Simulation summary

| Formula | Symmetry | Case | Theory | Remark | Result |
|---|---|---|---|---|---|
| Si<sub>0.5</sub>Ge<sub>0.5</sub>(100)-(2×1) slab with one H adsorbed on each atom of the surface dimers | - | reaction Ge-H* + SiH4 → Ge-SiH3* + H2, cell footprint 1.22 nm², gas pressure set to 10 Pa | transition-state theory on rev-vdW-DF2//r²SCAN+rVV10 | this method missed its lab check on sticking probabilities; one random arrangement of the alloy | Arrhenius activation energy of the reaction from the adsorbed state at 250 °C 1.79 eV; common logarithm of the forward reaction rate coefficient (per second, from the adsorbed state) at 250 °C -5.3; log10 of the rate constant of the reverse reaction in s⁻¹ at 250 °C -9.3; log10 of the reactive uptake coefficient at 250 °C -18.1 |
| gas-phase dissociative electron attachment e⁻ + GaMeI2 → GaI2 + CH3⁻ | - | - | CCSD(T)//ωB97X-D3(BJ) | not checked against measurements | 0 K thermochemical threshold energy 2.96 eV |
| amorphous InGaZnO4 | - | O atom (bonded to 2 In and 1 Ga; 2.82 Å from the defect) at an O vacancy holding one H (charge +1; as H on metal; the missing O was bonded to 2 In, 1 Ga and 1 Zn; nearest metals Ga at 1.7 Å, In at 2.4 Å, Zn at 2.6 Å, In at 2.8 Å and Zn at 3.2 Å) | HSE06 on r²SCAN geometries | such values missed their lab check; a learned potential made the glass | nuclear quadrupole coupling constant C_Q of ¹⁷O 6.12 MHz |
| hafnium adatom on the silicon-terminated (021) face of C49-phase HfSi<sub>2</sub> | - | ideal bulk termination | PBEsol + transition-state theory with r²SCAN vibrations | the same calculation in r2SCAN missed its lab check on pure metals' adatoms; a lower path may exist; another, rearranged cut of this plane is lower; this ideal face wouldn't be stable in equilibrium | base-10 logarithm of the defect diffusion coefficient (cm²/s) parallel to [100] at 300 °C -14.9; decimal logarithm of the thickness-weighted surface mass diffusivity δD in cm³/s at 100 °C, [100] direction, in the stoichiometric crystal -55.4; decimal logarithm of the thickness-weighted surface mass diffusivity δD in cm³/s at 300 °C, [100] direction, in the stoichiometric crystal -39.4; decimal logarithm of the thickness-weighted surface mass diffusivity δD in cm³/s at 400 °C, [100] direction, in the stoichiometric crystal -35.0 |
| OH⁻ attack on a GaCl<sub>2</sub>(H<sub>2</sub>O)-NH<sub>2</sub> cluster representing GaN with Ga–N bond rupture in aqueous medium | - | 1 M etchant, +3 explicit H2O, hydrolytic cleavage | r²SCAN-D4/SMD//B3LYP-D4 | this method missed its lab check; includes the metal's uptake of water; the metal may hold too few waters | ΔG<sub>RC</sub> relative to isolated reactants (T = 25 °C) -29.9 kJ/mol; ΔG(separated reactants → TS) at 25 °C for Ga–N rupture -3.2 kJ/mol; G(product complex) − G(separated reactants) at 25 °C -22.3 kJ/mol |
| wurtzite GaN co-doped with Mg (33.3% of cation sites) and Ta (16.7% of cation sites) | - | stress-free, Ga<sub>24</sub>Mg<sub>16</sub>Ta<sub>8</sub>N<sub>48</sub> SQS supercell, one configuration | DFT-HSE06 | not checked against measurements | static dielectric constant perpendicular to c at fixed strain 10.20; static dielectric constant along c at fixed strain 12.28 |
| t-Hf<sub>0.5</sub>Zr<sub>0.5</sub>O<sub>2</sub> (101) slab in vacuum (P42/nmc, 2 cation layers) | - | bare slab with cations ordered in alternating Hf and Zr planes, Miller indices for a 3.6 × 3.6 × 5.2 Å cell | HSE06 on r²SCAN+rVV10 geometries | not checked against measurements | specific surface energy (mean of both faces) 1.12 J/m^2; energy with respect to the bulk monoclinic (P21/c) phase 913.0 meV per cation; bulk energy of the parent phase with respect to monoclinic P21/c bulk 124.8 meV per cation; vacuum-level difference ΔE<sub>vac</sub> between the two sides (absolute value) 0.03 eV |
| the aqueous cleavage of the Si-N bond of Si(CH3)(NH2)2-NHSiH3 (a cluster model of SiCN) by HF2⁻ | - | 3 further explicit waters, etchant at 1 mol/L, associative path | B3LYP-D4/C-PCM | this method missed its lab check; probably overstates the barrier, as another protonated group would leave first; ωB97M-V's Si-N barriers are far below those from measured etch rates | Gibbs free energy increase at 25 °C between the two points that define the ωB97M-V barrier 64.9 kJ/mol |
| cubic IrAl | Pm-3m | unsupported nanowire of diameter 0.83 nm with its axis along [100], made, 12 atoms per unit cell, composition Al<sub>6</sub>Ir<sub>6</sub> | PBEsol + non-self-consistent spin-orbit coupling on rescaled r²SCAN geometries | - | DOS at E<sub>F</sub> 0.506 states/(eV atom) |
| Mo(110), with half a layer of O in threefold hollows (2×1) | - | C atom (bonded to H, 2 C and Ru; one of 5 alike) of intact adsorbed RuCpEt(CO)2, coverage 0.89 per nm² | r²SCAN ΔSCF on r²SCAN+rVV10 geometries | not checked against measurements | core-level C 1s binding-energy shift (relative to C bonded to H, 2 C and Ru in gaseous RuCpEt(CO)2, after adding the adsorbate-free surface's work function) -1.15 eV; initial-state part of the C 1s shift (relative to C bonded to H, 2 C and Ru in gaseous RuCpEt(CO)2, after adding the adsorbate-free surface's work function) 0.72 eV; final-state (screening) part of the C 1s shift (relative to C bonded to H, 2 C and Ru in gaseous RuCpEt(CO)2, after adding the adsorbate-free surface's work function) -1.87 eV |
| the reaction Ti(CH3CH(CH2)CH3)Cl3* + H* → TiCl3* + CH3CH(CH3)CH3* on Al-terminated Al3Ti(110) | - | - | r²SCAN+rVV10//rev-vdW-DF2 | this method puts whole depositions too far uphill; may include the slab's own magnetism | energy of reaction with all species adsorbed separately -0.38 eV |
| SiH<sub>3</sub>F/C54-TiSi<sub>2</sub>(111) (Si-terminated) | - | - | rev-vdW-DF2 | this method missed its lab check on binding energies; some starts fell apart, so it may be short-lived | ΔG of adsorption at 200 °C and a pressure of 10 Pa, harmonic adsorbate model 0.67 eV; ΔG of adsorption at 300 °C and a pressure of 10 Pa, harmonic adsorbate model 0.90 eV; ΔG of adsorption at 400 °C and a pressure of 10 Pa, harmonic adsorbate model 1.13 eV |